Task: estimate the r2SCAN result for Rb2LiMoCl6 (R3).
Answer: formation energy per atom -1.84 eV/atom

Q: What does r²SCAN+rVV10 give for NiSe₂I₂Br₄ (P-1)?
A: The formation energy per atom is -0.17 eV/atom.

Q: What does r2SCAN give for NaTlS2 (P63/mmc)?
A: The formation energy per atom is -0.65 eV/atom.

Task: estimate the r²SCAN+rVV10 result for SrGeO2(OH)2 (Cc).
Answer: formation energy per atom -2.03 eV/atom